crystal	system	theory	remark	result
α-cristobalite SiO2(101) with 4.9 Q3 silanols (single Si-OH) per nm²	reaction O-V(NEtMe)3* → O-VH(NEtMe)2* + MeN=CHMe (β-hydride elimination; following O-H* + V(NEtMe)4 → O-V(NEtMe)3* + HNEtMe; the grafted V is bonded to one O of the surface), cell cross-section 1.63 nm² parallel to the surface	transition-state theory on ωB97M-V//r2SCAN+rVV10 with a CCSD(T) cluster correction	not checked against measurements; the products lie above the transition state	base-10 logarithm of the barrier-crossing rate constant in s⁻¹ at 100 °C -12.3; base-10 logarithm of the barrier-crossing rate constant in s⁻¹ at 200 °C -7.1; base-10 logarithm of the barrier-crossing rate constant in s⁻¹ at 300 °C -3.6; base-10 logarithm of the barrier-crossing rate constant in s⁻¹ at 400 °C -1.2
GaN(0001) at θ(Cl) = 0.75 ML with respect to top-layer Ga	ligand transfer Cl* + Hhfac → hfac* + HCl, which hands hfac to a top Ga atom (originally bonded to 3 N and 2 Cl), simulation cell with a 1.05 nm² cross-section parallel to the surface	transition-state theory on r2SCAN+rVV10	this method missed its lab check on barriers; a higher saddle may lie on the way; a lower path may exist; the polar slab has an unscreened field	log10(k/s⁻¹) from the adsorbed state at 150 °C -1.5; log10(k/s⁻¹) from the adsorbed state at 250 °C 1.0; log10(k/s⁻¹) from the adsorbed state at 350 °C 2.8
Si0.5Ge0.5(100), with OH on each dimer's Si and H on its Ge, on alternate sides of the row	etch step (*GeH)(*Si)2Si(OH) + HF(g) + H2O(g) → (*Si)2SiF(OH) + *GeH2 + H2O(g) (HF breaking the Si-Ge dimer bond, with H2O as the proton's relay), at the Si that starts bonded to O at 1.66, Si at 2.35, Si at 2.36 and Ge at 2.47 Å, whose 2.47 Å bond breaks, 1.22 nm² cell	transition-state theory on HSE06-D3(BJ)//r2SCAN+rVV10	r2SCAN+rVV10 missed its lab check on barriers; one random arrangement of the alloy	log10(k/s⁻¹) for barrier crossing from the adsorbed state at 25 °C -4.3; log10(k/s⁻¹) for barrier crossing from the adsorbed state at 250 °C 2.1; log10(k/s⁻¹) for barrier crossing from the adsorbed state at 600 °C 5.4
Si3N4 (amorphous, surface NH2: 4.3 nm⁻², surface NH: 4.3 nm⁻²)	etch step (*N)2SiF2 + HF(g) → (*N)SiF3 + *NH (HF breaking the Si-N back bond; once the site has reacted with 1 HF), 1.16 nm² slab cell, reaction at the Si with starting bonds of 1.59 and 1.61 Å to F and 1.73 and 1.75 Å to N, of which the 1.73 Å one is cleaved	transition-state theory on HSE06-D3(BJ)//r2SCAN+rVV10	r2SCAN+rVV10 missed its lab check on barriers; a proton is already shared or passed in the adsorbed state; its edge-sharing tetrahedra may be unusually reactive; one patch of a glass that a learned potential made; one site of one small amorphous model; the surface is metastable, as it has a lower form	log10(k/s⁻¹) for barrier crossing from the adsorbed state at 25 °C -13.6; log10(k/s⁻¹) for barrier crossing from the adsorbed state at 250 °C -2.1; log10(k/s⁻¹) for barrier crossing from the adsorbed state at 600 °C 4.0
Ge(110) with a monolayer of F (one on each outermost Ge atom)	etch step (*Ge)GeF3 + *Ge-F → *Ge + *Ge + GeF4(g) (GeF4 leaving, with a neighbour's F; once the site has reacted with 2 F2), computational cell spanning 1.36 nm² in the surface plane	transition-state theory on rev-vdW-DF2//r2SCAN+rVV10	r2SCAN+rVV10 missed its lab check on barriers	log₁₀[k(25 °C)/s⁻¹] for the barrier-crossing step -0.3; log₁₀[k(250 °C)/s⁻¹] for the barrier-crossing step 5.3; log₁₀[k(600 °C)/s⁻¹] for the barrier-crossing step 8.3
(2×1) Si(100) with one hydrogen atom chemisorbed on each atom of the surface dimers	etch step (*Si)2(*SiH)SiF + HF(g) + H2O(g) → (*Si)(*SiH)SiF2 + *SiH + H2O(g) (HF breaking the Si-Si back bond, with H2O as the proton's relay; doped with P; P in place of a subsurface Si, two bonds from the site), computational cell spanning 1.18 nm² in the surface plane	transition-state theory on HSE06-D3(BJ)//r2SCAN+rVV10	r2SCAN+rVV10 missed its lab check on barriers; a state is metallic, and so sensitive to the k-mesh; for very heavy doping, and the dopant's effect is uncertain by about 0.1 eV; its electronic state is in doubt	log10(k/s⁻¹) for barrier crossing from the adsorbed state at 25 °C -10.1; log10(k/s⁻¹) for barrier crossing from the adsorbed state at 250 °C -0.6; log10(k/s⁻¹) for barrier crossing from the adsorbed state at 600 °C 4.4
hydroxylated m-HfO2(-111) surface with 2.3 nm⁻² terminal and 2.3 nm⁻² bridging OH	reaction O-H* + TiF4 → O-TiF3* + HF (first ligand exchange), calculated in a cell of 1.31 square nanometers	transition-state theory on r2SCAN+rVV10	this method missed its lab check on barriers; the products lie above the transition state	log10(k/s⁻¹) from the adsorbed state at 100 °C 0.8; log10(k/s⁻¹) from the adsorbed state at 200 °C 3.4; log10(k/s⁻¹) from the adsorbed state at 300 °C 5.0; log10(k/s⁻¹) from the adsorbed state at 400 °C 6.2
anatase TiO2(001) surface hydroxylated with 4.7 singly coordinated (terminal) OH per nm²	reaction OH* + EtOH → OEt* + H2O (surface group's replacement), cell cross-section 1.28 nm² parallel to the surface	transition-state theory on HSE06-D3(BJ)//r2SCAN+rVV10	not checked against measurements; the products lie above the transition state	log10(k/s⁻¹) from the adsorbed state at 300 °C 8.5; log10(k/s⁻¹) from the adsorbed state at 400 °C 9.1
hydroxylated (010) surface of β-Ga2O3 with terminal and bridging OH densities of 5.8 and 5.8 nm⁻², respectively	reaction O-H* + In(NMe2)3 → O-In(NMe2)2* + HNMe2 (first ligand exchange), cell cross-section 1.37 nm² parallel to the surface	transition-state theory on HSE06-D3(BJ)//r2SCAN+rVV10	r2SCAN+rVV10 missed its lab check on barriers; a barrierless path may exist; a more strongly bound state lies off this path	log10(k/s⁻¹) from the adsorbed state at 100 °C 10.5; log10(k/s⁻¹) from the adsorbed state at 200 °C 11.2; log10(k/s⁻¹) from the adsorbed state at 300 °C 11.6; log10(k/s⁻¹) from the adsorbed state at 400 °C 11.9
otherwise hydrogen-terminated diamond (110)	reaction CH3* → CH2* + H* (decomposition of an adsorbed fragment; the group's H moves to a surface C atom that is bonded to its site) at two bonded surface atoms (C-CH3 and bare C), calculated in a cell of 1.07 square nanometers	transition-state theory on HSE06-D3(BJ)//r2SCAN+rVV10 with a ωB97M-V cluster correction	r2SCAN+rVV10 missed its lab check on barriers	common logarithm of the barrier-crossing rate coefficient in s⁻¹ at 700 °C 4.6; common logarithm of the barrier-crossing rate coefficient in s⁻¹ at 900 °C 6.1; common logarithm of the barrier-crossing rate coefficient in s⁻¹ at 1100 °C 7.1
hydroxylated alpha-Al2O3 (0001) surface with 15.3 bridging OH groups per square nanometre	reaction O-AlH2(NEtMe2)* + H2O → O-AlH(OH)(NEtMe2)* + H2 (co-reactant's ligand exchange; following O-H* + AlH3(NEtMe2) → O-AlH2(NEtMe2)* + H2; the grafted Al is bonded to one O and one OH of the surface), cell cross-section 1.37 nm² parallel to the surface	transition-state theory on HSE06-D3(BJ)//r2SCAN+rVV10	r2SCAN+rVV10 missed its lab check on barriers; other bonds change too	log10(k/s⁻¹) from the adsorbed state at 300 °C 8.2; log10(k/s⁻¹) from the adsorbed state at 400 °C 8.9
stepped 4H-SiC(0001) surface with bilayer steps, H-terminated except at the reaction site	reaction SiH2Cl* + H* → SiH2* + HCl(g) (elimination from an adsorbed fragment; the group's Cl leaves with the other site's H, and its Si atom bonds to that site) at an atom of a step's edge and a top atom bonded to it (C-SiH2Cl and Si-H), cell cross-section 2.62 nm² parallel to the surface	transition-state theory on rev-vdW-DF2//r2SCAN+rVV10	not checked against measurements; the reference surface relaxed to a lower form	base-10 logarithm of the barrier-crossing rate constant in s⁻¹ at 1100 °C 4.6; base-10 logarithm of the barrier-crossing rate constant in s⁻¹ at 1350 °C 6.1; base-10 logarithm of the barrier-crossing rate constant in s⁻¹ at 1600 °C 7.2
bare Rh(111) facet	reaction RuO4 → RuO3* + O* (dissociative adsorption), cell cross-section 0.99 nm² parallel to the surface	transition-state theory on RPBE//r2SCAN+rVV10	r2SCAN+rVV10 missed its lab check on barriers; a barrierless path may exist; its electronic state is in doubt; r2SCAN+rVV10's magnetism here may be an artefact	log10(k/s⁻¹) from the adsorbed state at 100 °C 2.9; log10(k/s⁻¹) from the adsorbed state at 200 °C 5.0; log10(k/s⁻¹) from the adsorbed state at 300 °C 6.4; log10(k/s⁻¹) from the adsorbed state at 400 °C 7.3
(110) surface of GaP, otherwise clean	reaction CH3* + H* → CH4(g) (recombinative desorption) at two bonded surface atoms (Ga-CH3 and P-H), calculated in a cell of 1.25 square nanometers	transition-state theory on HSE06-D3(BJ)//r2SCAN+rVV10	r2SCAN+rVV10 missed its lab check on barriers; a higher saddle may lie on the way	common logarithm of the barrier-crossing rate coefficient in s⁻¹ at 400 °C -1.0; common logarithm of the barrier-crossing rate coefficient in s⁻¹ at 550 °C 1.5; common logarithm of the barrier-crossing rate coefficient in s⁻¹ at 700 °C 3.2
Ge(001)-(2×1), bare except at the reaction site	reaction Cl* + H* → HCl(g) (recombinative desorption) at facing atoms of two dimer rows (Ge-Cl and Sn-H), cell cross-section 2.56 nm² parallel to the surface	transition-state theory on r2SCAN+rVV10	this method missed its lab check on barriers; the products lie above the transition state	base-10 logarithm of the barrier-crossing rate constant in s⁻¹ at 300 °C 4.2; base-10 logarithm of the barrier-crossing rate constant in s⁻¹ at 400 °C 5.5; base-10 logarithm of the barrier-crossing rate constant in s⁻¹ at 500 °C 6.5
hydroxylated monoclinic ZrO2 (-111) with terminal OH, bridging OH and H2O densities of 2.3, 2.3 and 2.3 nm⁻² respectively	reaction O-H* + ZrCp(NMe2)3 → O-Zr(C5H5)(NMe2)2* + HNMe2 (first ligand exchange), cell cross-section 1.33 nm² parallel to the surface	transition-state theory on r2SCAN+rVV10	this method missed its lab check on barriers; a lower path may exist	log10(k/s⁻¹) from the adsorbed state at 100 °C 10.5; log10(k/s⁻¹) from the adsorbed state at 200 °C 11.1; log10(k/s⁻¹) from the adsorbed state at 300 °C 11.6; log10(k/s⁻¹) from the adsorbed state at 400 °C 11.8